{"formula": "Si", "case": "Pt–Zn complex (Pt_Si–Zn_Si), -1 charge state, S = 1/2, symmetry close to Cs", "xc": "r²SCAN on HSE06 geometries", "remark": "sensitive to the k-mesh", "net unpaired spin on all platinum atoms combined [electrons]": 0.21, "net unpaired spin on all silicon atoms combined [electrons]": 0.77, "net unpaired spin on all zinc atoms combined [electrons]": 0.02}